Calculated properties

compound  case  method  remark  result
F-43m NiMnSb(111) on R3m InSe(0001)  -  r2SCAN+rVV10  this method failed a lab check: work of separation  ideal work of separation 1.64 J/m^2
interface between Ni2Si and BAs(110)  -  r2SCAN meta-GGA  -  specific interface energy γi 1.89 J/m^2
As in place of Si at the interface of SiO2 on 4H-SiC(0001)  1.74×10¹⁴ per cm²  r2SCAN meta-GGA  includes band bending; an idealized interface; this method failed its lab check  ΔV_dopant (electron energy, SiO2 − SiC) -0.77 eV
Cr3Si on Si(001)  -  r2SCAN meta-GGA  -  specific interface energy γi 1.80 J/m^2
rutile IrO2(110)/chalcopyrite-type CuPN2(101) interface  -  r2SCAN+rVV10  this method failed a lab check: work of separation  ideal work of separation 1.39 J/m^2
A15 Nb3Au(111)/orthorhombic TiSi(001) interface  -  r2SCAN+rVV10  -  ideal work of separation 3.98 J/m^2; minimum interfacial distance 2.49 Å; work function of Nb3Au minus that of TiSi 0.01 eV
tetragonal BaNb7O9(001)/InSe(0001) (P63/mmc) interface  -  r2SCAN+rVV10  this method failed a lab check: work of separation  ideal work of separation 0.61 J/m^2
orthorhombic LaYO3(100)/cubic InP(110) heterointerface  -  r2SCAN+rVV10 with HSE06 band edges  -  valence band offset ΔEv (positive if lower in InP) -1.83 eV; conduction band offset ΔEc (positive if lower in InP) 3.15 eV
Br_i at the Si/Si0.75Ge0.25(001) heterointerface  areal density 1.66 × 10¹⁴ cm⁻²  r2SCAN meta-GGA  the alloy is an ordered stand-in  energy of the interstitial configuration in the interior of the Si0.75Ge0.25 layer, measured from the primary interface site 0.00 eV; ΔE (interface interstitial minus main interface site) 0.00 eV; interstitial energy in the silicon interior with respect to the main interface site 0.04 eV
cubic La2O3(110)/orthorhombic LaScO3(100) heterointerface  -  r2SCAN+rVV10 with HSE06 band edges  -  valence band offset ΔEv (positive if lower in LaScO3) -0.36 eV; conduction band offset ΔEc (positive if lower in LaScO3) -1.29 eV
interface between CoGa3 and AlN(000-1)  -  r2SCAN meta-GGA  -  specific interface energy γi 1.77 J/m^2
interface between Ru and AlAs(110)  -  r2SCAN with HSE06 band edges  this method failed a lab check: a barrier's change between two contacts on one III–V crystal; this method failed a lab check: a barrier's change between two nitrides or other such compounds on Si or Ge  Ec − EF at the interface 0.56 eV; EF − Ev at the interface 1.43 eV